Computed values

r2SCAN gives LiCdF3 (P6_322) a formation energy relative to the convex hull of 42 meV atom⁻¹, a cohesion energy of 3.78 eV atom⁻¹ and a density ρ of 4.90 g/cm³.
r2SCAN predicts that MgAg3ZnGa (P21/m) has a product of resistivity and electron mean free path along the least favourable axis of 16.9 ×10⁻¹⁶ Ω m².
r2SCAN gives TaAl12 (Im-3) a reflectance at 450 nm of 73 %, a reflectance at 550 nm of 70 %, a reflectance at 633 nm of 73 % and a reflectance at 650 nm of 73 %.
r2SCAN predicts that Cu2Au5Si (Cmcm) has an absorptive part of the interband relative permittivity at 0.5 eV of 109, an absorptive part of the interband relative permittivity at 0.75 eV of 73, an absorptive part of the interband relative permittivity at 1 eV of 47, an absorptive part of the interband relative permittivity at 1.25 eV of 37, an absorptive part of the interband relative permittivity at 1.5 eV of 31 and an absorptive part of the interband relative permittivity at 2 eV of 15.
r2SCAN gives V5Fe4Ru (P4/mmm) a shortest V–Fe bond length of 2.52 angstrom and a shortest V–Ru bond length of 2.59 angstrom.
r2SCAN predicts that Ba4ErRu3O12 (Cm) has a density ρ of 6.97 g/cm³.
r2SCAN predicts that La3IrO7 (Cmcm) has a density ρ of 7.50 g/cm³.
r2SCAN gives SiO2 (P2_1/c) an elastic constant C44 of 24.4 GPa, an elastic constant C55 of 27.4 GPa, an elastic constant C66 of 45.0 GPa, an elastic constant C15 of -0.5 GPa, an elastic constant C25 of 16.4 GPa and an elastic constant C35 of 0.9 GPa.
r²SCAN+rVV10 gives CuSe6F2 (P-1) an electric field gradient Vzz at Cu of -4.01 ×10²¹ V/m², a η of the EFG at Cu of 0.61, a Cu quadrupolar coupling constant CQ (absolute value) of 21.3 MHz, a highest zero-field quadrupole resonance frequency of the Cu nuclei of 11.3 MHz, an electric field gradient Vzz at F of 11.3 ×10²¹ V/m² and a η of the EFG at F of 0.21.
r²SCAN+U gives MnRhTiO6 (P-31c) a compression modulus of 218 GPa.
r²SCAN+rVV10 gives Ag2In2GeSe6 (Cc) an elastic constant C44 of 16.6 GPa, an elastic constant C55 of 17.5 GPa, an elastic constant C66 of 17.4 GPa, an elastic constant C15 of -3.1 GPa, an elastic constant C25 of -1.0 GPa and an elastic constant C35 of -3.0 GPa.
r²SCAN+rVV10 gives Ag2ZnGeTe4 (I-4) an electric field gradient Vzz at Zn of -0.18 ×10²¹ V/m², a η of the EFG at Zn of 0.00, a Zn quadrupolar coupling constant CQ (absolute value) of 0.530 MHz, a highest zero-field quadrupole resonance frequency of the Zn nuclei of 0.159 MHz, an electric field gradient Vzz at Ge of 0.034 ×10²¹ V/m² and a η of the EFG at Ge of 0.00.
r2SCAN gives NbNiRhIr (Pmmm) a density of states at the Fermi energy including spin-orbit interaction of 0.39 per eV per atom and a cohesive energy with SOC of 6.14 eV atom⁻¹.
r2SCAN predicts that AgCuIn2S4 (I-4) has an electron density-of-states effective mass of 0.10 m_0, a 300 K effective density of conduction-band states NC of 8.2e+17 per cm³, a CB1–CB2 separation of 2.12 eV, a hole effective mass mh* of 1.0 m_0, a mdh* of 1.3 m_0 and an effective density of states in the valence band at 300 K of 3.7e+19 per cm³.
r2SCAN predicts that V6CN3 (R3) has a shortest V–N bond length of 1.96 angstrom and a shortest V–C bond length of 1.98 angstrom.
r2SCAN predicts that Mo2AlGe3 (P1) has a mean Bader charge on molybdenum atoms of -0.07 e, a mean Bader charge on aluminum atoms of 1.55 e and a mean Bader charge on germanium atoms of -0.47 e.